- GaN(0001) surface precovered with 3/4 ML NH2 and 1/4 ML NH3 atop Ga, with 1.9 HF per nm² then adsorbed, lateral cell area of 1.05 nm²: RPBE//r2SCAN+rVV10 (remark: the polar slab has an unscreened field) shift of the vacuum level from the unmodified surface, relative to the potential deep in the slab -0.26 eV
- monoclinic HfO2 [P21/c], W on Hf's site next to interstitial H, net spin 1 μB at charge 0 and 2 μB at charge -1: HISS (remark: such barriers missed their lab check, and real ones can be far lower) classical e⁻ capture barrier (CCD curve crossing, q_initial = 0) 0.00 eV, Eb (Marcus), electron capture, q = 0 0.00 eV
- galena (PbS) [Fm-3m], P on Pb's site: DD-RSH-CAM (remark: this method missed its lab check) highest stable charge q 1 e, lowest stable charge state 0.00 e
- the reaction Al(CH3)2Cl* → Al(CH3)2* + Cl* on Al-terminated Al3Ta(110) precovered with 8.6 C per nm², 1.4 nm² cell: RPBE//rev-vdW-DF2 (remark: the surface itself rearranges; the layer rearranges into a higher form than its reference, and a lower one may exist; the layer rearranges into a lower form than its reference; the layer has a lower arrangement that the search missed; may include a further rebuilding of the surface; further bonds break past the saddle) reverse barrier height, Eb,rev, from products at infinite separation on the surface 0.96 eV
- Co [P63/mmc], step along [0001] on the (10-10) surface, unreconstructed, terrace ending in a close pair of planes, one layer high, from the vicinal (2-1-10) surface with terraces 3.7 Å wide, second lowest-energy edge termination in PBEsol, whose least coordinated atom is Co with 5 neighbours: LDA on rescaled PBEsol geometries (remark: such dipoles came out smaller than the few measured ones) dipole moment per step-edge period μ_step (positive for a work function decrease) 0.287 D
- additional O atom in a-Ta50Si20N30, energetically most favourable site in one cell, with tantalum neighbours 2.14, 2.17, 2.18 and 2.19 Å away, ZPVE omitted: RPBE on rescaled r2SCAN geometries (remark: not checked against measurements; a site's energy may be too low, if the glass itself settled; a most stable site has a host atom moved to another place, and a lower one may have been missed; a learned potential made the glass) incorporation energy per atom at the most stable site (triplet O2 gas reference) -2.76 eV
- reactant complex of the gas-phase ligand exchange SnCl2 + Si(CH3)3(N(CH3)2) → Sn(N(CH3)2)Cl + SiCl(CH3)3, singlet state: ωB97X-D3(BJ) molar entropy at 298 K and 1 bar referenced to the isolated reactants -195.0 J/(mol K), Hirshfeld group charge Q of the atoms originating from the first reactant -0.25 e
- amorphous In-Ga-O with In:Ga = 3:1, O atom (bonded to 3 In and 1 Ga; 2.71 Å from the defect) at an O vacancy holding two H (charge 0; as two H on metals; the missing O was bonded to 3 In and 1 Ga; nearest metals In at 2.1 Å, Ga at 2.2 Å, In at 2.3 Å, In at 2.4 Å and In at 3.3 Å): LAK on r2SCAN geometries (remark: such values missed their lab check; a learned potential made the glass) NQCC C_Q for ¹⁷O 1.70 MHz
- initially unpassivated 4H-SiC(11-20) with 11.2 nm⁻² adsorbed F, lateral cell area of 1.07 nm²: r2SCAN+rVV10 (remark: a rebuilt layer, which a real surface needn't reach) number of severed backbonds in the slab cell 9
- amorphous InGaZnO_x (In/Ga/Zn molar ratio 5/1/3), In atom (bonded to 6 O; 2.62 Å from the defect) at interstitial H (charge -1; as a hydroxyl; nearest metals Zn at 2.6 Å, In at 2.6 Å, Ga at 2.6 Å, Zn at 2.6 Å and Ga at 2.7 Å): r2SCAN (remark: not checked against measurements; a learned potential made the glass; it may ionize in a larger cell; metals trap two of the electrons, and in HSE06 such forms are almost never as stable as charge +1; includes a lasting rearrangement of the glass; without the cell's charged background, about 0.2 eV higher per unit of positive charge; with the core hole its sign may differ) In 1s BE shift (initial state only) vs. mean In BE of the defect-free film 0.10 eV, ΔEB(In 1s, initial state) with respect to the same site in the defect-free cell -0.35 eV
- α-Al2O3 [R-3c], C on Al's site, charge -1, no free-carrier scattering, averaged over directions: r2SCAN + T-matrix and Boltzmann transport (remark: this method missed its lab check on dopants that give free carriers; the defect's scattering is probably a little low) κph (T = 300 K, n_def = 1 × 10¹⁷ cm⁻³) 39.5 W/m·K, phonon heat conductivity for 1 × 10¹⁸ defects per cubic centimetre at 300 K 39.4 W/m·K, lattice heat conductivity for 1 × 10¹⁹ defects per cubic centimeter at 300 K 38.0 W/m·K, lattice thermal conductivity at 300 K for a defect concentration of 1 × 10²⁰ cm⁻³ 30.1 W/m·K, lattice thermal conductivity at 300 K for a defect concentration of 1 × 10²¹ cm⁻³ 15.9 W/m·K
- P on Se's site in free-standing monolayer WSe2 (2H) under 2% biaxial compression: HSE06 equilibrium charge state at midgap -1 e, highest accessible stable charge state q 0.00 e, most negative stable charge state -1 e
- hexagonal niobium(III) nitride (NbN) [P-6m2], vacancy-assisted Pt migration, replacing niobium, with a niobium-site vacancy as its partner: RPBE on r2SCAN geometries (remark: the same calculation in r2SCAN missed its lab check) diffusion activation energy at constant vacancy concentration 2.03 eV
- ZB gallium monoarsenide, Mg(Ga)–Vac(As), energetically preferred configuration in each charge state: r2SCAN (remark: the spin is unsure) transition level ε(−/2−) measured from the VBM 0.87 eV, pressure coefficient of the (-1/-2) transition level relative to the valence band maximum -18 meV/GPa, shift per unit pressure of the (-1/-2) trap depth measured from the conduction band edge, EC − ET 128 meV/GPa
- Ca- and W-codoped o-Hf0.5Zr0.5O2 (Pca2₁), Ca at 3.12% and W at 3.12% of the cation sublattice, cell and ions relaxed to zero stress, single Hf15Zr15CaWO64 SQS cell: PBEsol (remark: not checked against measurements) Hill-averaged bulk modulus 201 GPa, Hill average of the shear modulus, μH 103 GPa
- reaction Si3H8* → SiH3SiH2SiH2* + H* on Ni/Si-terminated NiSi(111) with 1.9 dmap (1-dimethylamino-2-propoxide) per nm² preadsorbed, 1.54 nm² cell, dmap: 1-dimethylamino-2-propoxide: optB88-vdW//rev-vdW-DF2 (remark: the same calculation in rev-vdW-DF2 missed its lab check on clean surfaces' barriers; the layer has a lower arrangement that the search missed; getting through the layer probably has a higher barrier; no saddle, as the path falls straight to the products) top of the proposed energy profile, with the gas-phase reactant as the zero of energy -0.50 eV
- interstitial B at the coincidence interface of Si-terminated NiSi2(111) with O-terminated α-quartz SiO2(0001), Γ = 1/0.88 atoms/nm², 7:4 interface supercell, twisted by 19.1°, SiO2 lattice strained 2.4% and 2.4%: r2SCAN (remark: not checked against measurements; an idealized interface, with no sites tried inside the SiO2; the partner has distorted; may depend strongly on the coverage) E_seg,min (bulk interstitial reference in NiSi2, negative = bound) -3.02 eV
- aqueous conversion of [TiF4(OH)(H2O)]²⁻ (octahedral, doublet) to [TiF4(OH)]²⁻ (trigonal bipyramidal, doublet), stoichiometry completed with H₂O(l): ωB97M-V/SMD//B3LYP-D4 with no outer waters (remark: not checked against measurements) standard Gibbs energy change (ΔG°, 25 °C) 0.8 kJ/mol
- 2H-aluminium nitride, Ir(Al) center, overall spin moment 3 μB when the defect charge is -1, 2 μB when it is -2: DD-r2SCAN transition level ε(−/2−) measured from the VBM 4.88 eV, transition level ε(−/2−) measured down from the CBM 1.77 eV
- Mn substituted on the Si site at the CoSi2 (fluorite) Σ9 (221)[1-10] symmetric tilt boundary, solute coverage of 0.79 nm⁻²: r2SCAN shortest manganese-silicon distance 2.39 Å, shortest manganese-cobalt distance 2.60 Å, manganese solute charge by Bader partitioning 0.59 e, normal expansion relative to the clean grain boundary -0.03 Å
- amorphous InGaZnO_x (In/Ga/Zn molar ratio 1/1/4), O atom (bonded to 4 Zn; 3.97 Å from the defect) at interstitial H (charge -1; as a hydroxyl; nearest metals Zn at 2.5 Å, Zn at 2.5 Å, Zn at 2.5 Å, Zn at 2.8 Å and Ga at 3.2 Å): r2SCAN (remark: such values missed their lab check; a learned potential made the glass; it may ionize in a larger cell; metals trap two of the electrons, and in HSE06 such forms are almost never as stable as charge +1) NQCC C_Q for ¹⁷O 3.87 MHz, quadrupolar asymmetry parameter ηQ 0.54
- amorphous Ga-Zn-O with Ga:Zn = 5:1, Ga atom (neighbours O at 1.84, 1.84, 1.87 and 1.87 Å; nearest metal Ga at 2.92 Å; 2.0 Å from the defect) at an O vacancy (charge +2; the missing O was bonded to 3 Ga; nearest metals Ga at 1.8 Å, Ga at 2.0 Å, Ga at 2.4 Å, Ga at 3.2 Å and Ga at 3.2 Å): r2SCAN (remark: not checked against measurements; a learned potential made the glass; without the cell's charged background, about 0.2 eV higher per unit of positive charge; with the core hole its sign may differ) Ga 1s BE shift (initial state only) vs. mean Ga BE of the defect-free film 0.45 eV, ΔEB(Ga 1s, initial state) with respect to the same site in the defect-free cell 0.25 eV
- gas-phase ligand-exchange reaction InH2Cl + BH3 → InH3 + BH2Cl: ωB97X-D3(BJ) entropy change of the reaction at 298 K and 1 bar -0.8 J/(mol K), zero-point vibrational energy contribution to the heat of reaction -3.1 kJ/mol
- a 6-atom Mg cluster on α-cristobalite SiO2(101) with 2.4 OSiMe3 and 2.4 OH per nm², lowest heaped or upright form: r2SCAN+rVV10 (remark: may include a change of the surface itself; an atom lies within the surface) shortest Mg-Mg distance in the cluster 2.89 Å, shortest adsorbate–O(surface) distance 2.13 Å, Σm_Hirshfeld over the cluster atoms (spin only) 0.2 μ_B, cluster adhesion energy referenced to the unrelaxed gas-phase cluster in its supported shape (positive means bound) 0.94 eV
- baddeleyite (zirconium(IV) oxide), Pd(Zr) center, charge +1, spin 1/2, about C1 symmetry, nucleus: O with 3 Zr at 2.05 to 2.21 Å, 2.76 Å from the atom with the most spin: r2SCAN on HSE06 geometries (remark: a lower, rearranged state exists; in a test radical the isotropic part was over 25% off the all-electron value) a_iso(¹⁷O) -11.6 MHz, ¹⁷O anisotropic HFCC A_aniso (A∥ = A_iso + 2A_aniso) -10.6 MHz
- amorphous SiOₓ with x = 1.75 (modelled as Si40O70), reaction Si-Si + HBr → Si-Br + H-Si of one molecule with one Si-Si bond, at one 2.32 Å bond picked for a low transition state, with the attacked Si bonded to 3 O and 1 Si, and the leaving Si to 3 O and 1 Si at angles of 104°, 114° and 115° to the bond, with the molecule beside it, before it reacts: r2SCAN+rVV10 (remark: the glass is a bond-switching model) atoms-in-molecules (AIM) charge on the Si undergoing attack 2.51 e, partial charge (Bader) on the leaving Si 2.41 e, partial charge (Bader) on the molecule's Br -0.16 e, Bader charge on the transferred H atom 0.18 e
- c-diindium trioxide, Al(In)–Hf(In), charge +1, on the In site with 6 O at 2.18 Å and the In site with 6 O at 2.13 to 2.23 Å, atom: Hf with 6 O at 2.05 to 2.18 Å, part of the defect: r2SCAN ΔSCF (remark: such values missed their lab check, which had only other elements; the frozen core may make Hf's shifts 10 to 20% too large) Hf 4f core-level binding energy shift relative to substitutional Hf on the In site in charge state +1 -0.02 eV, initial-state contribution to the Hf 4f core-level shift relative to substitutional Hf on the In site in charge state +1 -0.01 eV, final-state screening term in ΔEB(Hf 4f) relative to Hf_In(q = +1) -0.01 eV
- zinc-blende gallium monophosphide, Cu(Ga) center, charge -1, spin 1/2, about C1 symmetry, nucleus: P with 1 Cu at 2.29 Å and 3 Ga at 2.33 to 2.36 Å, 2.29 Å from the atom with the most spin: PBEsol on HSE06 geometries (remark: the isotropic part lacks core polarization; in a test radical the isotropic part was over 25% off the all-electron value) isotropic component of the phosphorus-31 hyperfine tensor 71.9 MHz, b(³¹P) (A∥ = a + 2b) 31.8 MHz
- solid Mg(C2H12B2N)2(thf) (C2H12B2N has SMILES [BH3-][N+]([BH3-])(C)C), molecular crystal, space group No. 9 (Cc), 2 formula units per primitive cell: PBE0-D4//rev-vdW-DF2 (remark: the same calculation in rev-vdW-DF2 missed its lab check on differences between like compounds; melting and decomposition are ignored; this method overstates metal-organics' vapor pressures, on average over tenfold) log10 of the 25 °C saturation vapor pressure in Pa -0.4, log10 of the 100 °C saturation vapor pressure in Pa 3.0, log10 of the 150 °C saturation vapor pressure in Pa 4.7, log10 of the 200 °C saturation vapor pressure in Pa 5.9, solid–vapour equilibrium temperature at 1 Torr 350 K
- TiSi2 [Cmcm], cleavage on the (100) plane, C49 structure, axes a < c < b, a cut that shares one atomic plane's atoms between the two sides, with 1 Ti and 1 Si per cell outermost on one side and 1 Ti and 3 Si per cell on the other: RPBE on rescaled r2SCAN geometries (remark: not checked against measurements; this cut was chosen for its relaxed work, and a flat one may break fewer bonds) unrelaxed work of separation (both surfaces combined) 3.91 J/m², ideal cleavage strength (rigid separation, estimated at the opening where the r2SCAN stress peaks) 27.0 GPa
- scandium-doped wurtzite Zn0.67Mg0.33O (12.5% of the cation sites) with 6.25% compensating cation vacancies, zero stress, one Zn23Mg16Sc6O48 special quasirandom structure (SQS), single-domain: r2SCAN+rVV10 (remark: not checked against measurements; functionals disagree widely) e33 piezoelectric coefficient 2.83 C m⁻²
- (0001) face of beta-Si3N4 carrying 6.0 NH2 sites and 6.0 NH sites per nm², band of the bend of CH bonded to two C and Ru (mixed with the skeletal bend at CH bonded to two C and Ru; the 4th highest in wavenumber of 4 such; 6 modes per cell) at the reacting site after the step N-H* + Ru(EtCp)(dmpd) → N-Ru(EtCp)* + Hdmpd (dmpd = 2,4-dimethylpentadienyl), lateral cell size 1.5 nm²: r2SCAN+rVV10 (remark: the product may have lower forms) contrib. of named motion to band 62 %